Simulation summary

crystal	symmetry	functional	magnetic moment [Bohr magnetons per atom]
Ca6PtTe2	#189	r2SCAN+rVV10	0.0
MnAlCl6	C2	r2SCAN+U+rVV10	0.5
Ba2La3NpN6	#12	r²SCAN	0.1
TlCoTc2O8	C2/m	r2SCAN+U	0.2
Ba2ScO4	#139	r²SCAN	0.1
YCrIrO6	P-31c	r2SCAN+U	0.0
AgCrSnS3	#63	r²SCAN	0.0
KTiSnCl6	#15	r2SCAN+U+rVV10	0.1
Rb2MnU3O12	#166	r2SCAN+U	0.0
Ti4Co2In5	P2/m	r²SCAN	0.0
Na3Mn3CrSe8	#166	r²SCAN	0.9
Y3Mg2Ga	P-3m1	r²SCAN	0.0
Hf2CrPd9	#123	r²SCAN	0.0
Ca2MnRh4P3	#115	r²SCAN	0.0
Ag2CuAlO4	P2/m	r²SCAN	0.0
Mg4HfAg5	P4/mmm	r²SCAN	0.1
Cu11Mg4O15	#6	r²SCAN	0.0
Mn2Co2Ir2GaSi	#115	r²SCAN	1.1
B2 PuRu	-	r²SCAN	2.2
NaNpWO4(SO4)	#5	r2SCAN+U	0.3
Fe2Pt	P63/mmc	r²SCAN	2.0
Ra3Mn2RuO9	#160	r2SCAN+U	0.0
V2Ni8Pd	P-1	r²SCAN	0.0
BaCu(PO4)Cl	#19	r²SCAN	0.0
Na3AmF8	I4/mmm	r²SCAN	0.3
Fe3Al2Si3O12	Cc	r2SCAN+U	0.0
Ta2Ni9Au	P4/mmm	r²SCAN	0.0
NiIrGe	#62	r²SCAN	0.1
Cs3Rb2NpF9	#164	r²SCAN	0.0
La2RuSi	#160	r2SCAN+rVV10	0.0
MgFeF5	#14	r2SCAN+U	0.0
Co4ZnAl5	#123	r²SCAN	0.0